{"formula": "intermetallic BaMg2Pb2", "sg": "P4/nmm, No. 129", "xc": "r²SCAN", "average imaginary part of the interband relative permittivity (800–2500 nm)": 9.1}
{"formula": "rock salt dysprosium monoselenide", "xc": "r²SCAN", "B0 [GPa]": 89}
{"formula": "titanium tritelluride (TiTe3)", "sg": "Cmcm, No. 63", "xc": "r2SCAN+rVV10", "reflectivity (450 nm) [%]": 54, "reflectivity (550 nm) [%]": 47, "reflectivity (633 nm) [%]": 43, "reflectivity (650 nm) [%]": 44}
{"formula": "intermetallic MgPd5Bi", "sg": "P4/mmm, No. 123", "xc": "r²SCAN", "reflectivity (450 nm) [%]": 59, "reflectivity (550 nm) [%]": 60, "reflectivity (633 nm) [%]": 63, "reflectivity (650 nm) [%]": 63}